Calculated properties

Rh(CH₂CHCH₂)₃* → Rh(CH₂CHCH₂)₂* + CH₂CHCH₂* on Rh(111)
functional: rev-vdW-DF2
remark: it probably has a faster way to split; the saddle is mainly another motion than the bond's breaking
Rh-C distance in the transition state (breaking bond): 2.65 Å
magnitude of the transition state's imaginary frequency (rigid slab): 113 cm-1
net Bader charge on the adsorbate in the transition state: 0.17 e
zero-point correction to the forward barrier: -0.07 eV